Computed values

Crystal; System; Method; Remark; Log10 of the reaction probability per collision from the gas (300 °C, if the layer doesn't block it)
N2H4* → 2 NH2* step on Ru(0001) bearing an adlayer of 2.9 CH2CHCH2/nm²; cell cross-section 1.02 nm^2; harmonic transition-state theory on optB88-vdW//rev-vdW-DF2; "the same calculation in rev-vdW-DF2 missed its lab check on clean surfaces' barriers; any barrier to entering the layer is left out"; 0.0
the reaction CH3CH2OH* → CH3CHOH* + H* on Mo(110) precovered with 3.6 PF3 per nm²; 1.12 nm² cell; harmonic transition-state theory on optB88-vdW//rev-vdW-DF2; "the same calculation in rev-vdW-DF2 missed its lab check on clean surfaces' barriers; any barrier to entering the layer is left out"; 0.0